{"compound": "*CF₃CHO → *CF₃CO + *H over Rh(100)", "method": "harmonic transition-state theory on rev-vdW-DF2", "remark": "this method missed its lab check on barriers", "log10 of the forward rate constant in s⁻¹ (200 °C)": 12.8, "log10 of the forward rate constant in s⁻¹ (300 °C)": 12.9, "log10 of the forward rate constant in s⁻¹ (400 °C)": 12.9, "log10 of the backward rate constant in s⁻¹ (300 °C, per site at unit coverages)": 6.0, "log10 of the reaction probability per collision from the gas (300 °C)": 0.0}
{"compound": "Cd-substituted 3C-SiC (F-43m) at a doping level of 1.5×10²¹ atoms/cm³ (3.12% of Si lattice positions)", "system": "periodically doped with neutral impurities, r2SCAN cell parameters from before doping, excluding SOC", "method": "HSE06 on r²SCAN geometries", "remark": "not checked against measurements; a negative gap means that bands overlap", "calculated gap between the doped cell's filled and empty bands (at the sampled k-points) [eV]": -0.209}
{"compound": "(OH + H)/Si(100)-(2×1) (one pair per dimer, all OH on one side of the row)", "system": "intact adsorbed acetone, surface coverage 0.85 nm⁻²", "method": "r²SCAN on r²SCAN+rVV10 geometries", "remark": "the surface is metastable, as it has a lower form; at best metastable, as a reacted form is lower", "shift of the vacuum level by the adsorbate (relative to the adsorbate-free surface) [eV]": -0.73}
{"compound": "monoclinic ZrO2", "space_group": "P21/c", "system": "Hf on Zr's site next to Ti on Zr's site, charge -1, spin 1/2, about C1 symmetry, nucleus: O with 3 Zr at 2.14 to 2.25 Å and 1 Ti at 2.20 Å, 2.2 Å from the atom with the most spin", "method": "HSE06 hybrid DFT", "isotropic ¹⁷O hyperfine coupling a [MHz]": 2.28, "axial ¹⁷O hyperfine coupling b (A∥ = a + 2b) [MHz]": -1.40, "quadrupole coupling eQVzz/h of ¹⁷O [MHz]": -0.58, "field-gradient asymmetry η": 0.88, "net spin on the atom (in its Voronoi cell) [electrons]": 0.010, "net p spin on the atom (in its PAW sphere) [electrons]": -0.001}
{"compound": "wurtzite GaN", "space_group": "P63mc", "system": "Sr on Ga's site, charge 0, spin 1/2, about Cs symmetry, nucleus: Sr with 5 N at 2.31 to 3.05 Å, part of the defect, 2.32 Å from the atom with the most spin", "method": "r²SCAN on HSE06 geometries", "remark": "the isotropic part lacks core polarization", "isotropic ⁸⁷Sr hyperfine coupling a [MHz]": 1.91, "axial ⁸⁷Sr hyperfine coupling b (A∥ = a + 2b) [MHz]": -13.5}
{"compound": "anatase-type TiO₂ with a clean exposed (101) plane", "system": "ordered monolayer of the thiol C6HF5S (R-SH → RS* + H*, R = pentafluorophenyl, H* on a surface anion), 3.45 molecules per square nanometre, with 2 in the computational cell", "method": "rev-vdW-DF2", "remark": "this kind of calculation missed its lab check; such changes were mostly too negative", "change in work function on coating (the step in the vacuum level, with no band bending) [eV]": 0.81}
{"compound": "α-cristobalite SiO2(101) with 4.9 single silanols per nm²", "system": "band of the antisymmetric B-O stretch of OH bonded to B (one mode per cell) at the reacting site before the step B-O-H* + Hf(NMe2)4 → B-O-Hf(NMe2)3* + HNMe2 (earlier: BCl3 binds at O-H and loses Cl as HCl, then H2O replaces the grafted group's Cl with OH, releasing HCl (twice)), 1.6 nm² cell", "method": "r²SCAN+rVV10", "remark": "such values missed their lab check in r2SCAN+rVV10", "harmonic wavenumber [cm-1]": 1368, "harmonic wavenumber with D in place of H [cm-1]": 1354}
{"compound": "alpha-Al₂O₃", "system": "zinc substitutional on aluminum complexed with a fluorine substitutional on oxygen, charge -1, spin 1/2, about C1 symmetry, nucleus: O with 3 Al at 1.81 to 1.90 Å and 1 Zn at 1.93 Å, 1.93 Å from the atom with the most spin", "method": "r²SCAN on HSE06 geometries", "remark": "this charge is never the stable one", "quadrupole coupling eQVzz/h of ¹⁷O [MHz]": 1.83, "net spin on the atom (in its Voronoi cell) [electrons]": 0.047}